Computed values

* amorphous In-Ga oxide (In:Ga = 1:2), Ga atom (bonded to 5 O at 1.85 to 2.10 Å), defect-free, quenched sample 7: r2SCAN with semicore states (remark: such values missed their lab check; a learned potential made the glass) C_Q(⁷¹Ga) -31.2 MHz
* ZrHfO₄ (Pc), Cr substituting for Hf (CrHf), polar orthorhombic phase, Hf and Zr in alternate (001) planes, charge -1, spin 3/2, about C1 symmetry, nucleus: Cr with 6 O at 1.94 to 2.21 Å, part of the defect and with the most spin: DD-PBE0 on HSE06 geometries (remark: not checked against measurements) chromium-53 nuclear quadrupole coupling constant (NQCC) -6.75 MHz
* Br/Ag(111) with 6.9 Br atoms nm⁻² adsorbed on the originally clean surface, reaction HBr(g) → Br(surface) + 1/2 H2(g), in-plane supercell area: 0.86 nm2: r2SCAN+rVV10 (remark: this method missed its lab check; a rebuilt layer, which a real surface needn't reach) mean reaction energy between zero coverage and this coverage -1.16 eV
* free-standing 6-cation-layer (100) slab of body-centred tetragonal P42/mnm AlN, planes indexed in a 5.3 × 5.3 × 3.1 Å lattice, (2×1) surface mesh, loading of 2 H₂O/33 Å² on each face: r2SCAN+rVV10 (remark: this method missed its lab check) surface energy per unit area (mean of both faces, relative to the crystal and free H2O at 0 K) -0.91 J/m2, integral adsorption energy per H₂O, starting from the uncovered film (negative for exothermic uptake) -2.906 eV
* vacancy-compensated Al-doped rocksalt Zn₀.₆₇Mg₀.₃₃O (Al on 12.5% and vacancies on 6.25% of all cation sites), unstressed, disorder represented by a single Zn₂₃Mg₁₆Al₆O₄₈ quasirandom cell: r2SCAN+rVV10 (remark: not checked against measurements) a 4.197 Å
* (101) surface of α-cristobalite SiO₂ with a single-silanol density of 4.9 nm⁻², C atom (in C2H6ClO3Si; bonded to 3 H and O) of the adsorbed product of the step O-SiMe2Cl* + O3 → O-SiMeCl(OOOMe)* (earlier: SiMe2Cl2 binds at O-H and loses Cl as HCl), coverage 0.61 × 10¹⁴ cm⁻²: PBEsol ΔSCF on r2SCAN+rVV10 geometries (remark: its lab check passed, but had no case like this; the product may have lower forms) BE(C 1s) relative to E_vac of the surface prior to adsorption (single-line experimental calibration) 292.21 eV
* the reaction SiHCl3* → SiHCl2* + Cl* on Si-terminated IrSi(011) (axes b < a < c) precovered with 2.5 CH2CHCH2 per nm², 1.57 nm² cell: harmonic transition-state theory on rev-vdW-DF2 (remark: this method missed its lab check on clean surfaces' barriers; the barrier may be too high, as the path starts above the reactants' lowest state; the layer rearranges into a higher form than its reference, and a lower one may exist; the saddle is mainly another motion than the bond's breaking; further bonds break past the saddle) log10 k_fwd (s⁻¹) at 200 °C 4.9, log10 k_fwd (s⁻¹) at 300 °C 6.1, log10 k_fwd (s⁻¹) at 400 °C 7.0, log10 of the reverse reaction rate per site in s⁻¹ at unit coverages and 300 °C -1.1, log10 of the reactive sticking probability at 300 °C, assuming no blocking by the layer -6.8
* Pd(111) (clean surface), Si atom (bonded to 2 N and 2 C) of intact adsorbed SiMe2(NMe2)2, coverage 0.95 × 10¹⁴ cm⁻²: r2SCAN+rVV10 d_min(Si–N) 1.79 Å, maximum bond distance r_max(Si–N) 1.80 Å, d_min(Si–C) 1.85 Å, maximum bond distance r_max(Si–C) 1.87 Å, height h above the top non-H atom of the adsorbate-free slab 3.2 Å
* 4H-SiC, Ga substituting for Si complexed with O substituting for C (GaSi–OC), 4H polytype, charge +1, on the Si site with 4 C at 1.89 to 1.90 Å and the C site with 4 Si at 1.88 to 1.90 Å, atom: Ga with 3 C at 1.94 Å and 1 O at 2.30 Å, part of the defect: PBEsol ΔSCF on r2SCAN geometries (remark: such values missed their lab check, which had only other elements) Ga 2p core-level binding energy shift relative to substitutional Ga on the Si site in charge state -1 1.62 eV
* H2 adsorbed on Ni/Si-terminated NiSi(111) precovered with 6.9 Cl per nm², 1.16 nm² cell: RPBE//rev-vdW-DF2 (remark: the same calculation in rev-vdW-DF2 missed its lab check on clean surfaces) energy of adsorption (negative = exothermic) 0.02 eV, change in adsorption energy relative to the clean surface (positive = weaker binding) 0.01 eV
* perovskite CaTiO3 with 1 Bi for Ca and 1 K for Ca in 8 formula units, lowest arrangement found, stress-free, space group Pm, pseudocubic axes a ≤ b ≤ c: PBEsol (remark: not checked against measurements; the perovskite cell's tilts and polarity may come from its cation order; functionals give different space groups; includes local shifts around the defects) polar displacement parallel to a averaged over titanium sites 0.000 Å, mean Ti polar displacement ⟨u_b⟩ 0.050 Å, mean Ti polar displacement along the c axis 0.185 Å
* amorphous indium gallium zinc oxide with an atomic ratio of In:Ga:Zn = 1:3:6, O atom (bonded to 2 Ga and 1 Zn; 3.48 Å from the defect) at interstitial H (charge -1; as a hydroxyl; nearest metals Zn at 2.3 Å, Zn at 2.4 Å, Ga at 2.6 Å, Zn at 2.6 Å and In at 3.0 Å): r²SCAN (remark: such values missed their lab check; a learned potential made the glass; metals trap two of the electrons, and in HSE06 such forms are almost never as stable as charge +1; includes a lasting rearrangement of the glass; the sign means little, as η is near 1) ¹⁷O quadrupole coupling C_Q (eQV_zz/h) 4.09 MHz, quadrupolar asymmetry parameter η_Q 0.99
* 4H-SiC:Cd (P63mc, 1.56% of C sites, [Cd] = 7.6×10²⁰ cm⁻³), uncharged dopants in a regular array, each on a hexagonal site next to 4 silicon atoms, r2SCAN lattice as before doping, 3m symmetry at the dopant, SOC ignored: LAK on r2SCAN geometries (remark: not checked against measurements) rms hole–impurity matrix element times supercell volume at momentum transfer 0.59 Å⁻¹, 0.14 eV from the band edge 94 eV Å³
* amorphous indium gallium zinc oxide with an atomic ratio of In:Ga:Zn = 1:4:1, In atom (neighbours O at 2.02, 2.11, 2.13, 2.15 and 2.29 Å; nearest metal Ga at 2.91 Å; 5.43 Å from the defect) at an O vacancy holding one H (charge 0; as H on metal; the missing O was bonded to 1 In and 2 Ga; nearest metals Ga at 1.7 Å, Ga at 1.9 Å, In at 2.4 Å, Ga at 3.4 Å and Zn at 3.5 Å): LAK on r2SCAN geometries (remark: a learned potential made the glass; it may ionize in a larger cell; this form is never the stable one in HSE06) spin-up minus spin-down s-electron count in the atomic PAW sphere 0.006 electrons, n_p↑ − n_p↓ within the atomic PAW sphere 0.001 electrons, d-projected spin population within the atomic PAW sphere 0.001 electrons
* N₂O adsorbate on the Rh(111) slab with a pre-existing adlayer of 1.9 Cp rings/nm², periodic surface cell of 1.57 square nanometres: r2SCAN+rVV10//rev-vdW-DF2 (remark: the same calculation in rev-vdW-DF2 missed its lab check on clean surfaces; the slab's lower magnetic state isn't used) energy of adsorption (negative = exothermic) -0.94 eV
* WC (P6̄m2), dissolved Cd, rich limits from the elemental reference phases or the onset of spontaneous vacancy formation, neglecting secondary compound phases: optB86b-vdW on r2SCAN geometries (remark: the same calculation in r2SCAN missed its lab check; this route is in doubt) equilibrium activation energy Q for diffusion via C vacancies in the W-rich limit, measured from its lowest-energy site 8.95 eV, Q (V_C mechanism, equilibrium, C-rich, from the most stable site) 10.42 eV
* wurtzite ZnO (P6₃mc), Re substituting for Zn (ReZn), charge +3, spin 1, about C3v symmetry, nucleus: O with 4 Zn at 1.93 to 1.99 Å, 3.99 Å from the atom with the most spin, mean of 6 alike: PBEsol on HSE06 geometries isotropic ¹⁷O hyperfine constant A_iso -2.46 MHz, anisotropic ¹⁷O hyperfine coupling constant b (A∥ = a + 2b) -0.40 MHz, oxygen-17 quadrupole coupling constant (QCC) -0.36 MHz, N↑ − N↓ in the atom's Voronoi cell 0.005 electrons
* (0001)-oriented α-Al₂O₃ with its surface hydroxylated to 15.3 bridging OH per nm², O atom (in C4H10AlO4; bonded to 2 O) of the adsorbed product of the step O-AlMe(OiPr)* + O3 → O-Al(OiPr)(OOOMe)* (earlier: AlMe2(OiPr) monomer binds at O-H and loses Me as CH4), coverage 0.73 × 10¹⁴ cm⁻²: PBEsol ΔSCF on r2SCAN+rVV10 geometries (remark: not checked against measurements; the product may have lower forms; less sure, as electrons probably drifted into a level that the hole pulls down) O 1s chemical shift relative to O with 2 O neighbors in gas-phase O₃ -8.52 eV
* amorphous InGaZn₄O₇ with an amorphous Al₂O₃ overlayer, Zn atom (bonded to 3 O at 1.94 to 2.05 Å and 1 N at 2.21 Å; bonded to the added N; 0.3 Å into the amorphous InGaZn4O7 from the interface) at an O vacancy with 2 N in place of 2 O beside it (charge +5; spin moment 1 μB; 0.9 Å into the amorphous Al2O3 from the interface) in a stack: r2SCAN ΔSCF on HSE06 geometries (remark: atoms' shifts narrowly missed their lab check; one small model of the interface; the mean of any spin-split line; includes a wider rearrangement of the stack; atoms move off their sites) Zn 2p XPS peak shift toward higher binding energy from the average position inside the amorphous InGaZn₄O₇ before the defect is introduced 1.64 eV
* the reactant complex of the gas-phase ligand exchange Cu(acac)2 + SiH2I2 → Cu(acac)I + SiH2IOC(CH3)(CHC(CH3)(O)), doublet; acac: acetylacetonate: PBE0-D3(BJ)//ωB97X-D3(BJ) (remark: not checked against measurements) enthalpy change from the free reactants at 298 K -27.2 kJ mol⁻¹
* the reaction MoCp(CO)2(NO)* → Mo(CO)2(NO)* + (Cp)* on Mo(321) precovered with 10.8 O per nm², 1.67 nm² cell: rev-vdW-DF2 (remark: this method missed its lab check on clean surfaces' barriers; the surface itself rearranges; the layer rearranges into a higher form than its reference, and a lower one may exist; only an estimate, as no saddle converged; the clean surface's value is doubtful) transition-state energy relative to that on the clean surface, both referenced to the gas phase 4.43 eV
* amorphous SiOₓ with x = 1.75 (modelled as Si40O70), reaction Si-Si + NH3 → Si-NH2 + H-Si of one molecule with one Si-Si bond, at one 2.3 Å bond picked for a low product, with the attacked Si bonded to 3 O and 1 Si, and the leaving Si to 3 O and 1 Si at angles of 110°, 110° and 111° to the bond, in the product: r2SCAN+rVV10 (remark: the glass is a bond-switching model) d(Si_attacked–Si_leaving) 3.49 Å, distance between the attacked Si and the N of the molecule 1.67 Å, N(molecule)–H(transferred) distance 4.06 Å, distance of the transferred hydrogen atom from the leaving silicon atom 1.43 Å
* Ge(100)-2×1 with the dangling bond of every dimer atom saturated by one H, etch step (*Ge)2GeBr2 → the surface without it + GeBr2(g) (GeBr2 leaving; once the site has reacted with 1 HBr), lateral cell size: 1.28 nm²: RPBE//r2SCAN+rVV10 (remark: r2SCAN+rVV10 missed its lab check on barriers; a lower path may exist; no saddle was found) E_act 0.65 eV
* N_O with added H near the a-Al₂O₃/a-InGaZnO₄ interface, 6.6 Å from interface 2 on the amorphous InGaZnO₄ side: HISS (remark: one site in one model; a metastable level in HSE06; the passivant doesn't stay bonded at the defect; includes a wider rearrangement of the stack; an unsure charge correction; the same calculation in HSE06 missed its lab check) E_t − E_v (+5/+4), a-InGaZnO₄ 1.67 eV